Simulation summary

| formula | space group | system | theory | remark | direction-averaged hole mass m_h (harmonic mean) [m0] |
|---|---|---|---|---|---|
| rhombohedral Al1 O3 Sc1 | R32, rhombohedral | - | LDA | doubtful | 1.711 |
| orthorhombic Ge1 O4 Te1 | Cmmm, orthorhombic | P = 20 GPa | PBE | - | 0.569 |